Calculated properties

When a silver-for-silicon substitution ($\mathrm{Ag_{Si}}$) in Si$_{2}$CN$_{4}$ [Aea2, no. 41] is calculated with G₀W₀@r2SCAN + r2SCAN relaxation energies (remark: less sure for a partly filled d or f shell; an unsure finite-size correction; the host's gap may be too narrow; not converged with the cell's size; not checked against measurements), the (3-/2-) CTL above the VBM is 4.20 eV.